Simulation summary

1. Ca$_{3}$InO [P6$_{3}$/mmc], (11-20) surface, 6.8 Å film: DFT-r2SCAN density of states within about 0.2 eV of the Fermi level 0.564 states/eV per atom
2. NbMo2Pt [P42/mmc], neutral Mo-on-Pt antisite, 32-atom cell: DFT-r2SCAN density of states within about 0.4 eV of the Fermi level 0.987 states/eV per atom
3. Sc$_{3}$Rh$_{2}$Al [P4/mmm]: DFT-HSE06 computed band gap 0.00 eV
4. CdZn$_{2}$Te$_{3}$ [Cmc2$_{1}$]: DFT-PBEsol lowest optical phonon at the zone centre (negative if imaginary) 34.23 cm⁻¹
5. Cu$_{2}$In$_{2}$Sb [C2/m], (110) surface, 10.5 Å film: DFT-HSE06 density of states within about 0.2 eV of the Fermi level 0.241 states/eV per atom
6. In$_{2}$GaAl$_{3}$N$_{6}$ [Pm], neutral nitrogen self-interstitial, 24-atom cell: DFT-r2SCAN largest shift of a host atom 0.554 Å
7. Rh$_{7}$Ni$_{2}$ [P-31m], (10-10) surface, 7.9 Å film: DFT-PBEsol net magnetic moment 0.15 μB/atom
8. AlB2-type zirconium diboride, (10-11) surface, 12.9 Å film: MS-B86bl work function 3.92 eV; vs experimental value: ZrB2 (P6/mmm): work function = 3.6 eV (thermionic emission)